Simulation summary

r²SCAN+rVV10 predicts that the ligand transfer F* + SiFCl3 → Cl* + SiF2Cl2, which hands Cl to a top Zn atom (originally bonded to 4 F and 1 O) on fluorinated ZnO(10$\bar{1}$0) in the wurtzite structure, 11.9×10¹⁴ F/cm² (surface area of 1.34 nm² per cell) (remark: the surface is metastable, as it has a lower form) has a Cl-Zn separation at the saddle point (bond formed in the reaction) of 2.60 Å, a Si-F separation at the saddle point (bond formed in the reaction) of 1.76 Å, a Si-Cl separation at the saddle point (bond broken in the reaction) of 2.25 Å, a F-Zn separation at the saddle point (bond broken in the reaction) of 2.13 Å and a lower bound for the TS imaginary mode (magnitude) of 55 cm⁻¹.